formula, space group, method, mean Bader basin volume V_Bader of Th [Å³], mean Bader basin volume V_Bader of Pt [Å³], mean Bader basin volume V_Bader of Be [Å³], mean Bader basin volume V_Bader of Si [Å³]
BePt₄Th₂Si₃, "P-4m2, #115", DFT-r2SCAN, 20.7, 23.8, 3.2, 11.8